Calculated properties

- InAs(001) with a TaNi<sub>2</sub> overlayer: DFT (r2SCAN) interface energy 0.98 J/m2
- a-Al<sub>2</sub>Zr<sub>2</sub>O<sub>7</sub> deposited on 4H-SiC: DFT (r2SCAN) (remark: a learned potential made the glass) mass density of the insulator 4.207 g cm⁻³, high-frequency dielectric constant of the insulator 3.596
- largely disordered Hf3Ir on amorphous ZrO2 with 2 O/nm² between them: DFT (r2SCAN) (remark: a learned potential made the glass; this method failed its lab check) EWF 3.580 eV
- Im-3m Mo(110) on Pm-3m SrTiO3(110): r²SCAN+rVV10 (remark: this method failed a lab check: work of separation) work of separation W<sub>sep</sub> 1.97 J/m2
- tetragonal V<sub>5</sub>Si<sub>3</sub>(110)/rhombohedral As(0001) interface: r²SCAN+rVV10 work of separation W<sub>sep</sub> 2.60 J/m2, d<sub>min</sub> (film–substrate) 2.39 Å, ΔΦ (V<sub>5</sub>Si<sub>3</sub> relative to As) -0.27 eV
- Au(111) on top of ZrO<sub>2</sub>(111) (baddeleyite structure): r²SCAN+rVV10 equilibrium interface separation d<sub>eq</sub> 2.18 Å
- Si(111) with a Mo<sub>3</sub>Si overlayer, with Hf segregated at the interface: DFT (r2SCAN) interface energy 0.81 J/m2
- ZrB2 on InGaP2(110): r²SCAN with HSE06 band edges (remark: this method failed a lab check: a barrier's change between two contacts on one III–V crystal; this method failed a lab check: a barrier's change between two nitrides or other such compounds on Si or Ge) Schottky barrier height for electrons 0.76 eV, Schottky barrier height for holes 0.97 eV
- SiGe(110) with a Mg overlayer: r²SCAN with HSE06 band edges Schottky barrier height for electrons 0.63 eV, Schottky barrier height for holes 0.41 eV
- orthorhombic Nb<sub>3</sub>B<sub>4</sub>(001)/monoclinic InTaO<sub>4</sub>(010) contact: r²SCAN+rVV10 with HSE06 band edges (remark: this method failed a lab check: a barrier's change between two metals on one substrate) Schottky barrier height for electrons 0.75 eV, Schottky barrier height for holes 4.60 eV
- R3m MoS2(0001) on F-43m InAs(111)A: r²SCAN+rVV10 with HSE06 band edges valence band lineup (MoS<sub>2</sub> measured from InAs) -0.84 eV, conduction band lineup (MoS<sub>2</sub> measured from InAs) 0.28 eV
- orthorhombic ZrSi<sub>2</sub>(010)/orthorhombic Sr<sub>3</sub>SiO(010) interface: r²SCAN+rVV10 (remark: this method failed a lab check: work of separation) work of separation W<sub>sep</sub> 1.69 J/m2
- a-HfSiO<sub>4</sub>/crystalline HfC interface, with 7 O/nm² at the interface: DFT (r2SCAN) (remark: a learned potential made the glass; this method failed its lab check) EWF 4.047 eV
- InAlAs<sub>2</sub>(110) with a GdSi overlayer: r²SCAN with HSE06 band edges (remark: this method failed a lab check: a barrier's change between two contacts on one III–V crystal; this method failed a lab check: a barrier's change between two nitrides or other such compounds on Si or Ge; 4f levels left out) Schottky barrier height for electrons 0.51 eV, Schottky barrier height for holes 0.85 eV
- hexagonal Hf<sub>5</sub>Al<sub>3</sub>N(10-10)/tetragonal CdZnTe<sub>2</sub>(100) [zincblende (110)] contact: r²SCAN+rVV10 with HSE06 band edges (remark: this method failed a lab check: a barrier's change between two metals on one substrate) Schottky barrier height for electrons 0.26 eV, Schottky barrier height for holes 1.27 eV
- tetragonal MgGeP<sub>2</sub>(100)/tetragonal MgSiAs<sub>2</sub>(100) junction, fit 2: r²SCAN+rVV10 with HSE06 band edges (remark: not checked against measurements) valence band lineup (MgGeP<sub>2</sub> measured from MgSiAs<sub>2</sub>) -0.28 eV, conduction band lineup (MgGeP<sub>2</sub> measured from MgSiAs<sub>2</sub>) 0.05 eV
- tetragonal ZrSiO<sub>4</sub>(100)/tetragonal HfSiO<sub>4</sub>(100) interface: r²SCAN+rVV10 work of separation W<sub>sep</sub> 2.65 J/m2, d<sub>min</sub> (film–substrate) 2.11 Å, interfacial dipole -0.24 eV
- Pm-3m RuAl(110) on Im-3m Cs(110): r²SCAN+rVV10 work of separation W<sub>sep</sub> 1.10 J/m2, d<sub>min</sub> (film–substrate) 2.93 Å, ΔΦ (RuAl relative to Cs) 2.67 eV
- Sn<sub>0.125</sub>Si<sub>0.875</sub>/Ge interface on a (110) Si<sub>0.5</sub>Ge<sub>0.5</sub> substrate: HSE06 with spin–orbit coupling conduction band lineup (Ge measured from Sn0.125Si0.875) 0.326 eV, valence band lineup (Sn0.125Si0.875 measured from Ge) -0.549 eV, calculated band gap E<sub>g</sub> of Sn0.125Si0.875 0.771 eV, calculated band gap E<sub>g</sub> of Ge 0.548 eV
- monoclinic Ca<sub>3</sub>WO<sub>6</sub>(001)/orthorhombic AlGaN<sub>2</sub>(010) [wurtzite (10-10)] interface: r²SCAN+rVV10 work of separation W<sub>sep</sub> 1.57 J/m2, d<sub>min</sub> (film–substrate) 1.88 Å, interfacial dipole -2.29 eV
- tetragonal Ta<sub>5</sub>Si<sub>3</sub>(211)/tetragonal TaP(103) interface: r²SCAN+rVV10 work of separation W<sub>sep</sub> 3.40 J/m2, d<sub>min</sub> (film–substrate) 2.29 Å, ΔΦ (Ta<sub>5</sub>Si<sub>3</sub> relative to TaP) -0.51 eV
- ZnTe/Cd<sub>0.75</sub>Mg<sub>0.25</sub>Se<sub>0.9375</sub>Te<sub>0.0625</sub> interface on a (001) ZnTe substrate: HSE06 with spin–orbit coupling conduction band lineup (Cd<sub>0.75</sub>Mg<sub>0.25</sub>Se<sub>0.9375</sub>Te<sub>0.0625</sub> measured from ZnTe) -1.103 eV, valence band lineup (ZnTe measured from Cd<sub>0.75</sub>Mg<sub>0.25</sub>Se<sub>0.9375</sub>Te<sub>0.0625</sub>) 0.866 eV, calculated band gap E<sub>g</sub> of ZnTe 1.989 eV, calculated band gap E<sub>g</sub> of Cd<sub>0.75</sub>Mg<sub>0.25</sub>Se<sub>0.9375</sub>Te<sub>0.0625</sub> 1.752 eV
- c-BN(110) with a Ta<sub>3</sub>B<sub>4</sub> overlayer: DFT (r2SCAN) interface energy 4.46 J/m2
- cubic PbS(110)/tetragonal CuAlTe<sub>2</sub>(110) interface: r²SCAN+rVV10 work of separation W<sub>sep</sub> 0.96 J/m2, d<sub>min</sub> (film–substrate) 2.23 Å, interfacial dipole -0.86 eV
- a-La<sub>0.7</sub>Y<sub>0.3</sub>O<sub>1.29</sub>N<sub>0.14</sub> deposited on 4H-SiC: DFT (r2SCAN) (remark: a learned potential made the glass) mass density of the insulator 5.571 g cm⁻³, high-frequency dielectric constant of the insulator 4.321
- VNi2 on H-terminated diamond(111): r²SCAN with HSE06 band edges (remark: this method failed its lab check) Schottky barrier height for electrons 4.49 eV, Schottky barrier height for holes 0.80 eV
- cubic In<sub>2</sub>O<sub>3</sub>(110)/orthorhombic ScAlO<sub>3</sub>(100) junction: r²SCAN+rVV10 with HSE06 band edges valence band lineup (In<sub>2</sub>O<sub>3</sub> measured from ScAlO<sub>3</sub>) 0.41 eV, conduction band lineup (In<sub>2</sub>O<sub>3</sub> measured from ScAlO<sub>3</sub>) -3.52 eV
- Ge substituting for Si at the Si(111)/SiO<sub>2</sub> interface (abrupt model), incorporated dose: 1.95x10^14 at/cm2: DFT (r2SCAN) (remark: energies inside the oxide are probably several eV too high; an idealized interface; this method failed its lab check) site energy when replacing oxygen in the interior of SiO<sub>2</sub>, with the main interface site taken as zero 3.13 eV
- P63mc BeO(11-20) on Im-3m Fe(100): r²SCAN+rVV10 (remark: this method missed its lab check) out-of-plane electronic dielectric constant of the film 2.95
- Fm-3m SrO(100) on Pnma LaBO3(101): r²SCAN+rVV10 work of separation W<sub>sep</sub> 0.95 J/m2, d<sub>min</sub> (film–substrate) 2.38 Å, interfacial dipole -1.04 eV
- tetragonal BaMoO<sub>4</sub>(001)/tetragonal AgIn<sub>5</sub>Se<sub>8</sub>(001) interface: r²SCAN+rVV10 work of separation W<sub>sep</sub> 0.43 J/m2, d<sub>min</sub> (film–substrate) 2.49 Å, interfacial dipole -0.12 eV
- a-HfO<sub>2</sub>/Pb<sub>3</sub>Tc interface: r²SCAN with HSE06 band edges (remark: a learned potential made the glass; doubtful) Schottky barrier height for holes 3.776 eV